Formula; Case; Functional; Remark; Result
cyclo[CH(CH3)CH2CH2CH2CH2]* + * → cyclo[C(CH3)CH2CH2CH2CH2]* + H* over Rh(100); -; RPBE//rev-vdW-DF2; not checked against measurements; reaction energy (each species adsorbed separately) 0.51 eV
(10-10) surface of AlN, otherwise clean; "reaction OH* → O* + H* (decomposition of an adsorbed fragment; the group's H moves to a surface N atom that is three or more bonds from its site, and its O atom bonds to a surface Al atom that is two bonds from its site) at two bonded surface atoms (Al-OH and N-H), 1.23 nm² supercell"; r2SCAN+rVV10; not checked against measurements; reaction energy 0.16 eV
reaction Si2H6* + F* → SiH3SiH2* + HF* on the Si/Ti-terminated Ti5Si3(0001) surface; -; rev-vdW-DF2; "not checked against measurements; the program warned about an electronic state"; reaction energy (each species adsorbed separately) 1.97 eV
Y2Si2O7 (amorphous); reaction Y-O + NH3 → Y-NH2 + H-O of one molecule with one Y-O bond, lowest identified by screening such bonds; r2SCAN on r2SCAN+rVV10 geometries; "the same calculation in r2SCAN+rVV10 missed its lab check on reaction energies; a learned potential made the glass; the search is unsure in glasses with a metal; the attacked bond doesn't fully break"; reaction energy (from the free gas and the empty glass, negative if favourable) -0.30 eV
α-cristobalite SiO2(101) with a surface NH2 density of 4.9 nm⁻²; etch step (*O)3SiF + HF(g) + H2O(g) → (*O)2SiF2 + *OH + H2O(g) (HF breaking the Si-O back bond, with H2O as the proton's relay), 1.63 nm² surface cell; RPBE//r2SCAN+rVV10; "not checked against measurements; the surface is metastable, as it has a lower form"; "reaction energy (from the separated reactants to the separated products) 0.42 eV; reaction energy (from the separated reactants to the separated products, at the best site found) -0.11 eV; reaction energy (from the separated reactants to the adsorbed products, before desorption) 0.24 eV"
hydroxylated rutile SnO2(110), with 4.7 terminal OH and 4.7 bridging OH per nm²; reaction O-H* + SiH3(NiPr2) → O-SiH3* + HNiPr2 (first ligand exchange), 1.29 nm² cell; RPBE//r2SCAN+rVV10; "not checked against measurements; other bonds change too; sensitive to the slab's thickness"; reaction energy (from the separated reactants to the separated products) -0.50 eV
clean RuO2(110) surface; etch step XeF2(g) → 2 F (each on 1 Ru) + Xe (near the surface, with no covalent bond to it) (XeF2 breaking its Xe-F bond), 1.18 nm² surface cell; r2SCAN+rVV10; "not checked against measurements; r2SCAN+rVV10's magnetism here may be an artefact"; reaction energy (from the separated reactants to the product) -5.45 eV
reaction MoO(acac)2(OH)* → MoO2(acac)2* + H* on Mo(321); acac: acetylacetonate; RPBE//rev-vdW-DF2; this method puts whole depositions too far uphill; reaction energy (each species adsorbed separately) -0.48 eV
the reaction Al(N(CH3)2)(EtCp)* → Al(EtCp)* + N(CH3)2* on Al/Ru-terminated RuAl(110); -; RPBE//rev-vdW-DF2; "this method puts whole depositions too far uphill; an adsorbate's ring lies on the surface, and has nearly left its metal"; reaction energy (each species adsorbed separately) -0.18 eV
the reaction PH3* → PH2* + H* on Al-terminated Ni2Al3(10-11); -; RPBE//rev-vdW-DF2; not checked against measurements; reaction energy (each species adsorbed separately) -1.11 eV
reaction Zr(CH3)* + H* → Zr* + CH4* on Al-terminated D023-ZrAl3(110); -; r2SCAN+rVV10//rev-vdW-DF2; this method puts whole depositions too far uphill; reaction energy (each species adsorbed separately) 0.30 eV
reaction Zr(cyclo[CCHCHCHCH])Cl3* → ZrCl3* + cyclo[CCHCHCHCH]* on Si-terminated ZrSi2(021) (axes c < a < b); -; rev-vdW-DF2; this method puts whole depositions too far uphill; reaction energy (each species adsorbed separately) -0.33 eV
the reaction SiH2Cl2* → SiH2Cl* + Cl* on Si-terminated PtSi(011) (axes b < a < c) precovered with 17.7 Pt per nm²; 1.58 nm² cell; r2SCAN+rVV10//rev-vdW-DF2; "not checked against measurements; an adsorbed state may be short-lived; it may split as it lands"; reaction energy (each species adsorbed separately) -0.82 eV
the reaction CF3C(O)CHC(CF)O* → CF2C(O)CHC(CF)O* + F* on Al/Cu-terminated θ-CuAl2(101); -; optB88-vdW//rev-vdW-DF2; not checked against measurements; reaction energy (each species adsorbed separately) -0.73 eV
Si(100)-(2×1), with one F on each dimer atom; "etch step (*Ge)(*Si)(*SiF)SiF + F2(g) → (*Si)(*SiF)SiF2 + *GeF (F2 breaking the Si-Ge back bond; Ge in place of one of the site's Si neighbours), 1.18 nm² cell"; RPBE//r2SCAN+rVV10; not checked against measurements; reaction energy (from the separated reactants to the product) -5.47 eV
NiCl2(ad) → NiCl(ad) + Cl(ad) on Al/Ni-terminated NiAl(110) precovered with CH3CH(CH2)CH3 at 3.2 × 10¹⁴ cm⁻²; surface cell area 0.94 nm²; rev-vdW-DF2; "this method puts whole depositions too far uphill; it may split as it lands"; reaction energy (each species adsorbed separately) -0.26 eV
clean strained Si(001)-(2×1), ε_∥ = −3.0%; "reaction Ga (second layer) + Si (top layer) → Ga (top layer) + Si (second layer) (direct exchange between the top two layers; the two bonded atoms swap places directly, with no adatom or vacancy to help), 2.22 nm² surface cell"; r2SCAN+rVV10; "not checked against measurements; the reference surface relaxed to a lower form"; reaction energy -0.50 eV
COH* → OH* + C* on Ir(100); -; r2SCAN+rVV10//rev-vdW-DF2; not checked against measurements; reaction energy (each species adsorbed separately) -0.30 eV
the reaction Zn(C2H5)F* → Zn(C2H5)* + F* on Pt(111); -; RPBE//rev-vdW-DF2; this method puts whole depositions too far uphill; reaction energy (each species adsorbed separately) 0.16 eV
otherwise H-terminated InN(0001); "reaction AlCl3(g) + NH2* → NH(AlCl2)* + HCl(g) (exchange with a surface group; the two bonds swap partners) at a surface In atom, H coverage of 3/4 monolayer, adjacent In-H group, surface supercell of 1.30 nm²"; rev-vdW-DF2//r2SCAN+rVV10; "not checked against measurements; other bonds change too; the surface rearranged as it relaxed"; "reaction energy (from the separated reactants to the separated products) -0.13 eV; reaction energy (from the separated reactants to the adsorbed products, before desorption) -0.33 eV; desorption energy of the gaseous product 0.20 eV"
reaction Ru(cymene)(chd)* → Ru(chd)* + cymene* on Ru(10-11); chd: 1,3-cyclohexadiene, cymene: p-cymene; rev-vdW-DF2; "this method puts whole depositions too far uphill; an adsorbate's ring lies on the surface, and has nearly left its metal"; reaction energy (each species adsorbed separately) -3.44 eV
GaN (10-10) facet with one Ga–NH2 bond per top Ga and one N–H bond per top N; reaction N-H* + WF6 → N-WF5* + HF (first ligand exchange), 0.99 nm² supercell; HSE06-D3(BJ)//r2SCAN+rVV10; "not checked against measurements; other bonds change too"; "reaction energy (from the separated reactants to the separated products) -1.52 eV; reaction energy (from the separated reactants to the adsorbed products, before desorption) -1.98 eV; desorption energy of the gaseous product 0.46 eV"
dissociation of adsorbed CN into adsorbed C and N atoms on the Ni/Si-terminated NiSi(111) surface; -; RPBE//rev-vdW-DF2; "not checked against measurements; the surface itself rearranges"; reaction energy (each species adsorbed separately) -0.02 eV
silicon (amorphous, hydrogenated, 10 at.% H, cell formula H12Si108); reaction Si-H + H2S → Si-SH + H2 of one molecule with one Si-H bond, Si–H bond of 1.5 Å selected to give a low product energy, with 1 H and 3 Si around the attacked Si and 1 Si on the leaving H; rev-vdW-DF2 on r2SCAN+rVV10 geometries; "the same calculation in r2SCAN+rVV10 missed its lab check on reaction energies; a learned potential made the glass; some cells of the glass have a lower form"; reaction energy (from the free gas and the empty glass, with the by-product removed to the gas, negative if favourable) -0.72 eV